## substitutional Ir at the Co site 0.1 Å below the Co/Si-terminated CoSi(100) surface
rev-vdW-DF2 results
Ir z-coordinate relative to the top atoms of the clean slab (positive towards vacuum): 0.09 Å
shift of Ir from its lattice site: 0.15 Å
minimum Ir–Si interatomic distance: 2.38 Å
minimum Ir–Co interatomic distance: 2.74 Å
QTAIM charge of Ir: -1.41 e
largest shift in a host atom's position: 0.10 Å

## fluorine-terminated silicon (110) with one Si-F bond per top-layer atom, etch step F2(g) → F (on the site's neighbour Si) + F (on the site's own Si), with the surface's Si-Si parted (the first reaction of F2 near the Si-Si back bond of (*Si)(*SiF)2SiF), 1.25 nm² cell
transition-state theory on HSE06-D3(BJ)//r²SCAN+rVV10 with a ωB97M-V cluster correction results
remark: r2SCAN+rVV10 missed its lab check on barriers; another bond may react more easily
log10(r/s⁻¹) for barrier crossing per vacant site from the gas at 1 Torr and 25 °C: -2.3
log10(r/s⁻¹) for barrier crossing per vacant site from the gas at 1 Torr and 250 °C: 0.2
log10(r/s⁻¹) for barrier crossing per vacant site from the gas at 1 Torr and 600 °C: 1.7

## CoCl2(10-14) with one added CoCl2 unit, reaction Co* + 2 Cl* + CH3OH(g) → CoCl(OCH3)(g) + HCl(g) at the added Co atom (originally bonded to 4 Cl), 1.49 nm² cell
r²SCAN+rVV10 results
remark: this method missed its lab check on which materials etch
overall reaction energy per removed atom: 2.04 eV

## As dangling bond (backed by one Al, one Ga and one In) with added Cl near the interface of Al2O3 on As-terminated In0.5Ga0.5As(001), 1.1 Å into the In0.5Ga0.5As from interface 1, the upper As-terminated (001) face of In0.5Ga0.5As against Al2O3
HSE06 hybrid DFT results
remark: one site in one model; the site was built around H, so may be tight; a lower structure may be missing; the passivant doesn't stay bonded at the defect; the defect moves or rebonds away from this site; not checked against measurements
passivation energy ΔE_pass w.r.t. molecular Cl2 at EF − E_VBM = Eg/2 in In0.5Ga0.5As (< 0 if exothermic): -1.92 eV
reaction energy for defect + HCl → passivated defect + 1/2 H2 (negative if exothermic), Fermi level at midgap of In0.5Ga0.5As: -0.94 eV

## bare monoclinic ZrO2(-111), C atom (in C12H29N3Ta; bonded to 2 H, N and C; one of 4 alike) of reacted Ta(NtBu)(NEt2)3 (split into C12H29N3Ta (on O and Zr) and C4H10N (on Zr)), coverage 0.56 per nm²
r²SCAN ΔSCF on r²SCAN+rVV10 geometries results
remark: its lab check passed, but had no case like this; other products may be lower
binding energy Eb of the carbon 1s level with respect to the vacuum level of the surface without adsorbates (calibrated to one measured line): 291.17 eV

## gas-phase dissociative ionization e⁻ + CoCp(CO)(thf) → CoCp(CO) + THF⁺ + 2 e⁻, thf: tetrahydrofuran
ωB97M-V//ωB97X-D3(BJ) results
remark: not checked against measurements; a ground state's spin is unsure
reaction threshold energy from thermochemistry at 0 K: 9.72 eV

## diffusion of subsurface N toward the Al/Ni-terminated NiAl(110) surface, the most weakly bound atom of an adsorbed layer of 10.0 N atoms/nm² (7 per cell), with the others left on the surface, from its most stable site 2.15 to 4.3 Å deep to that up to 2.15 Å deep
r²SCAN+rVV10 on rescaled rev-vdW-DF2 geometries results
remark: not checked against measurements; the layer reconstructs the surface, and other reconstructions may be lower
ZPE-uncorrected overall barrier: 0.05 eV

## gaseous SI2, name: sulfur diiodide
binary-encounter-Bethe (BEB) theory on G0W0 levels//ωB97X-D3(BJ) results
remark: not checked against measurements
total ionization cross section at an incident electron energy of 10 eV: 0.304 Å²
total ionization cross section at an incident electron energy of 12 eV: 1.78 Å²
total ionization cross section at an incident electron energy of 15 eV: 4.59 Å²
total ionization cross section at an incident electron energy of 20 eV: 8.37 Å²
total ionization cross section at an incident electron energy of 30 eV: 12.7 Å²
total ionization cross section at an incident electron energy of 50 eV: 15.0 Å²